With r²SCAN+rVV10, we obtain for initially bare monoclinic WO3(001), after replacing 1.8 O per nm² by 2 Br each (1.08 nm² cell) (remark: from a provisional projection) a mean ICOHP per Br-W bond, added Br with 1 W neighbors of -4.40 eV and a mean bromine–tungsten bond order (ICOBI) for added bromine bound to 1 W of 0.85.